First-principles data

When wurtzite GaN with Mg on 12.5% of the cation sites and Mo on 4.17% of the cation sites (stress-free, one quasi-random Ga40Mg6Mo2N48 cell, single domain) is calculated with HSE06 (remark: not checked against measurements), the elastic tensor component C11 is 322 GPa, the elastic tensor component C12 is 125 GPa, the elastic tensor component C13 is 95 GPa, the elastic tensor component C33 is 324 GPa and the elastic tensor component C44 is 88 GPa.